Simulation summary

- In2O3: In2O3 with 2 Ga, 1 O and 1 Si added, and 3 In removed, in charge state −1, structure b0fe9b: PBEsol E − E_start 0.72 eV